Simulation summary

Formula & Symmetry & Functional & Bulk elastic modulus [GPa] \\
\hline
RbIn2BiI6 & R3, No. 146 & PET-MAD-S 1.6 (machine-learned potential) & 10 \\
ScSeF & P63/mmc, No. 194 & AM05 & 104 \\
HfRhCuSi2 & I-4m2, No. 119 & PET-OMat-S (machine-learned potential) & 170 \\
VIrGe & F-43m, No. 216 & HSE06 hybrid DFT & 214 \\
CsRbCd2Bi2 & P4mm, No. 99 & DFT (PBEsol) & 18 \\
titanium orthosilicate & P2/c, No. 13 & r2SCAN meta-GGA & 275 \\
Al4N2AsSb & Pmm2, No. 25 & DFT (PBEsol) & 99 \\
YbWF6 & Fm-3m, No. 225 & DFT (PBEsol) & 72 \\
Zr4AlGe & I422 & DFT (PBEsol) & 117 \\
Li3Rh6SiGe2 & Immm, No. 71 & HSE06 hybrid DFT & 201 \\
BaIr2As2 & I4/mmm, No. 139 & PET-OMat-S (machine-learned potential) & 82 \\
Sc2SnSi3O11 & P1 & SevenNet-l3i5+D3(BJ) (machine-learned potential) & 45 \\
Hf3Ru2Cu & P4/mmm & SevenNet-l3i5 (machine-learned potential) & 161 \\
GaAl6N3P4 & R3m, No. 160 & PET-MAD-S 1.6 (machine-learned potential) & 107 \\
RbKAg2Se2 & P-3m1, No. 164 & DFT (PBEsol) & 32 \\
Cd2Sn4Se5Te & P3m1, No. 156 & MACE-MPA-0 (machine-learned potential) & 46 \\
Sr2LaTaO6 & C2/m, No. 12 & DFT (PBEsol) & 133 \\
Mg3N2 & P63/mmc & PET-OMAD-S (machine-learned potential) & 112 \\
BaRu2SiP & I4mm & PET-OMat-S (machine-learned potential) & 75 \\
keutschite (AgCu2AsS4) & - & DFT (PBEsol) & 79 \\
TaIrSi & F-43m, No. 216 & WC & 226 \\
TiCrSi4C6 & Pmm2, No. 25 & DFT (PBEsol) & 200 \\
PbGe4 & R3m, No. 160 & PET-OMat-S (machine-learned potential) & 45 \\
Ti4CSb2P & P-3m1, No. 164 & DFT (PBEsol) & 138 \\